Formula  Case  Functional  Remark  Result
the gas-phase dissociative electron attachment e⁻ + IrOF → IrO⁻ + F  -  PBE0-D3(BJ)//ωB97X-D3(BJ)  not checked against measurements  thermochemical reaction threshold ΔE(0 K) 3.03 eV
gaseous Si(GeH3)Cl3⁺  doublet, cation of: trichloro(germyl)silane  ωB97X-D3(BJ)  -  ZPVE 0.790 eV; lowest harmonic frequency 65 cm⁻¹; highest vibrational frequency in the harmonic approximation 2269 cm⁻¹
gas-phase dissociative electron attachment e⁻ + Mo(NtBu)2(NH2) → Mo(NtBu)(NH2) + NtBu⁻  -  B2GP-PLYP-D3(BJ)//ωB97X-D3(BJ)  not checked against measurements  thermochemical reaction threshold ΔE(0 K) 4.97 eV
amorphous SnO2 network  reaction Sn-O + HF → Sn-F + H-O of one molecule with one Sn-O bond, at one 1.97 Å bond picked for a low product, with the attacked Sn bonded to 5 O, and the leaving O to 2 Sn at an angle of 142° to the bond, before the molecule comes  r²SCAN+rVV10  a learned potential made the glass  partial charge of the attacked tin from Bader analysis 2.50 e; Bader charge on the leaving O atom -1.26 e